Simulation summary

r2SCAN+rVV10 run on BaPt₂SnBi in P2₁/m, 119Sn nuclear gamma resonance (NGR) spectrum finished: Sn Mössbauer isomer shift with respect to CaSnO₃ or SnO₂ = 1.72 mm/s, Sn Mössbauer ΔE_Q = 0.68 mm/s, principal EFG component V_zz at the Sn site = -7.73 ×10²¹ V/m², EFG asymmetry (Sn) = 0.58
r²SCAN run on Cu₄SnP₁₀ in R3m, 119Sn nuclear gamma resonance (NGR) spectrum finished: Sn Mössbauer isomer shift with respect to CaSnO₃ or SnO₂ = 2.52 mm/s, Sn Mössbauer ΔE_Q = 0.92 mm/s, principal EFG component V_zz at the Sn site = -11.2 ×10²¹ V/m², EFG asymmetry (Sn) = 0.00
r²SCAN run on Nb12In3Sn in Pmmm, 119Sn Mössbauer spectrum finished: Sn Mössbauer isomer shift with respect to CaSnO₃ or SnO₂ = 1.41 mm/s, Sn Mössbauer ΔE_Q = -0.04 mm/s, principal EFG component V_zz at the Sn site = 0.40 ×10²¹ V/m², EFG asymmetry (Sn) = 0.95
r2SCAN+rVV10 run on CaIn4SnSe8 in R3m, 119Sn Mössbauer spectrum finished: Sn Mössbauer isomer shift with respect to CaSnO₃ or SnO₂ = 3.64 mm/s, Sn Mössbauer ΔE_Q = 0.26 mm/s, principal EFG component V_zz at the Sn site = -3.19 ×10²¹ V/m², EFG asymmetry (Sn) = 0.00
r²SCAN run on Sr₂Au₂Sn in Immm, 119Sn nuclear gamma resonance (NGR) spectrum finished: Sn Mössbauer isomer shift with respect to CaSnO₃ or SnO₂ = 1.96 mm/s, Sn Mössbauer ΔE_Q = 1.10 mm/s, principal EFG component V_zz at the Sn site = -13.3 ×10²¹ V/m², EFG asymmetry (Sn) = 0.16
r²SCAN run on YbPdSn₂ in Cmcm, 119Sn nuclear gamma resonance (NGR) spectrum finished: Sn Mössbauer isomer shift with respect to CaSnO₃ or SnO₂ = 2.04 mm/s, Sn Mössbauer ΔE_Q = -1.22 mm/s, principal EFG component V_zz at the Sn site = 13.9 ×10²¹ V/m², EFG asymmetry (Sn) = 0.60
r²SCAN run on ThCu₅Sn in Pnma, 119Sn nuclear gamma resonance (NGR) spectrum finished: Sn Mössbauer isomer shift with respect to CaSnO₃ or SnO₂ = 1.53 mm/s, Sn Mössbauer ΔE_Q = 0.73 mm/s, principal EFG component V_zz at the Sn site = -8.76 ×10²¹ V/m², EFG asymmetry (Sn) = 0.08
r²SCAN run on Ag3Au3Sn2 in C2/m, 119Sn Mössbauer spectrum finished: Sn Mössbauer isomer shift with respect to CaSnO₃ or SnO₂ = 2.44 mm/s, Sn Mössbauer ΔE_Q = 0.87 mm/s, principal EFG component V_zz at the Sn site = -10.5 ×10²¹ V/m², EFG asymmetry (Sn) = 0.04
r²SCAN run on Sc₆SnSb₂Se₃ in C2/m, 119Sn nuclear gamma resonance (NGR) spectrum finished: Sn Mössbauer isomer shift with respect to CaSnO₃ or SnO₂ = 1.92 mm/s, Sn Mössbauer ΔE_Q = 0.30 mm/s, principal EFG component V_zz at the Sn site = -3.58 ×10²¹ V/m², EFG asymmetry (Sn) = 0.22
r2SCAN+rVV10 run on PbIn₂SnCl₆ in R3, 119Sn nuclear gamma resonance (NGR) spectrum finished: Sn Mössbauer isomer shift with respect to CaSnO₃ or SnO₂ = 3.97 mm/s, Sn Mössbauer ΔE_Q = 0.74 mm/s, principal EFG component V_zz at the Sn site = -8.93 ×10²¹ V/m², EFG asymmetry (Sn) = 0.00
r²SCAN run on Ba3CrSn2O9 in C2/m, 119Sn Mössbauer spectrum finished: Sn Mössbauer isomer shift with respect to CaSnO₃ or SnO₂ = 0.07 mm/s, Sn Mössbauer ΔE_Q = 0.19 mm/s, principal EFG component V_zz at the Sn site = -2.26 ×10²¹ V/m², EFG asymmetry (Sn) = 0.13
r2SCAN+rVV10 run on SnSbSe₄ in C2/m, 119Sn nuclear gamma resonance (NGR) spectrum finished: Sn Mössbauer isomer shift with respect to CaSnO₃ or SnO₂ = 1.46 mm/s, Sn Mössbauer ΔE_Q = -0.02 mm/s, principal EFG component V_zz at the Sn site = 0.25 ×10²¹ V/m², EFG asymmetry (Sn) = 0.88
r²SCAN run on SrAu₅Sn₂ in Immm, 119Sn nuclear gamma resonance (NGR) spectrum finished: Sn Mössbauer isomer shift with respect to CaSnO₃ or SnO₂ = 1.92 mm/s, Sn Mössbauer ΔE_Q = -0.89 mm/s, principal EFG component V_zz at the Sn site = 10.4 ×10²¹ V/m², EFG asymmetry (Sn) = 0.44
r²SCAN run on Y₂SnGe₂ in Cmmm, 119Sn nuclear gamma resonance (NGR) spectrum finished: Sn Mössbauer isomer shift with respect to CaSnO₃ or SnO₂ = 2.33 mm/s, Sn Mössbauer ΔE_Q = -1.36 mm/s, principal EFG component V_zz at the Sn site = 15.9 ×10²¹ V/m², EFG asymmetry (Sn) = 0.47
r²SCAN run on Ir₂SnGe in P2₁/c, 119Sn nuclear gamma resonance (NGR) spectrum finished: Sn Mössbauer isomer shift with respect to CaSnO₃ or SnO₂ = 1.53 mm/s, Sn Mössbauer ΔE_Q = -0.88 mm/s, principal EFG component V_zz at the Sn site = 9.36 ×10²¹ V/m², EFG asymmetry (Sn) = 0.94
r²SCAN run on NbSnSb in Fddd, 119Sn nuclear gamma resonance (NGR) spectrum finished: Sn Mössbauer isomer shift with respect to CaSnO₃ or SnO₂ = 2.09 mm/s, Sn Mössbauer ΔE_Q = 2.06 mm/s, principal EFG component V_zz at the Sn site = -24.3 ×10²¹ V/m², EFG asymmetry (Sn) = 0.36